DFT results

HSE06 predicts that Sb substituting for Cr in WCrMn4 (F-43m) (1 in 4) (remark: doubtful: it includes the strain energy of another functional's geometry) has a ΔE_sub of -0.56 eV.

HSE06 predicts that substitutional Cr on the Mn site (Cr_Mn) in manganese tungstate (P-1) (1 in 6) has a ΔE_sub of -0.83 eV.

HSE06 predicts that a substitutional Cu impurity (Cu_Cr) in bcc chromium (1 in 32) has a ΔE_sub of 1.66 eV.

HSE06 gives substitutional Y on the Ru site (Y_Ru) in orthorhombic ruthenium diboride (1 in 8) a ΔE_sub of 3.85 eV.

LDA predicts that substitutional Au on the Ir site (Au_Ir) in yttrium iridium silicide Y2IrSi (C2) (1 in 7) (remark: doubtful: it includes the strain energy of another functional's geometry) has a ΔE_sub of 0.13 eV.

PBEsol predicts that substitutional Bi on the Sn site (Bi_Sn) (site 3 of 3) in Sr-Mg-Pt-Sn compound Sr2MgPt2Sn3 (Cm) (1 in 12) has a ΔE_sub of 0.50 eV.

r2SCAN+SOC predicts that substitutional As on the Bi site (As_Bi) in scandium bismuth sulfide Sc4BiS2 (P2_1/m) (1 in 4) (remark: doubtful: it includes the strain energy of another functional's geometry) has a ΔE_sub of -1.29 eV.

PET-MAD-S 1.6 (machine-learned potential) gives substitutional Mo on the Nb site (Mo_Nb) (12-fold site) in niobium telluride Nb5Te4 (I4/m) (1 in 15) (remark: doubtful: a reported test of magnetic order or of stability may not show what is said of it) a ΔE_sub of 0.30 eV.

SevenNet-l3i5+D3(BJ) (machine-learned potential) predicts that substitutional P on the Se site (P_Se) (site 3 of 4) in In8Te3Se4S (P3m1) (1 in 12) has a ΔE_sub of 1.30 eV.

GAM predicts that substitutional Pb on the Nb site (Pb_Nb) (5-fold site) in tetragonal Nb4N3 (1 in 20) has a ΔE_sub of 5.06 eV.

PET-OMAD-S (machine-learned potential) predicts that substitutional Al on the B site (Al_B) in AlB2-type zirconium diboride (P6/mmm) (1 in 16) has a ΔE_sub of 3.18 eV.

r²SCAN gives substitutional Na on the Mg site (Na_Mg) in magnesium zirconium oxide Mg2ZrO4 (I4_1/amd) (1 in 8) a ΔE_sub of 4.93 eV.